We ran rev-vdW-DF2 on the band of the O-H stretch of hydrogen-bonded OH2 bonded to Mg (one mode per cell) at the reacting site before the step Mg-O-H* + Hf(NMe2)4 → Mg-O-Hf(NMe2)3* + HNMe2 (earlier: MgCp2 binds at O-H and loses Cp as CpH, then H2O replaces the grafted group's Cp with OH, releasing CpH) on α-cristobalite SiO$_{2}$(101) surface with 4.9 single silanol groups per nm² (slab model with a cell area of 1.6 nm²) (remark: not checked against measurements; other bonds also changed, which the equation doesn't show) and found that its infrared band strength per cell for out-of-plane polarisation is 210 km/mol.
When the band of the symmetric C-H stretch of CH2 bonded to C and N (the higher in wavenumber of 2 such; one mode per cell) at the reacting site after the step Hf(NEtMe)4 → Hf(NEtMe)3* + NEtMe* on clean Si(100)-p(2×2) with buckled dimers (slab model with a cell area of 1.2 nm²) is calculated with rev-vdW-DF2 (remark: not checked against measurements; the product may have lower forms), the infrared band strength per cell for out-of-plane polarisation is 0.6 km/mol.
We ran DFT (PBEsol) on the band of the O-H stretch of weakly hydrogen-bonded OH bonded to two Hf (one mode per cell) at the reacting site after the step O-H* + SiMe3(NMe2) → O-SiMe3* + HNMe2 on amorphous HfO$_{2}$ slab bearing 6.7 OH per square nanometer of surface (slab model with a cell area of 1.2 nm²) (remark: not checked against measurements; one small patch, and a learned potential made the glass; the product may have lower forms; rough, from few k-points) and found that its sum of the two in-plane components of the infrared intensity per cell is 67 km/mol.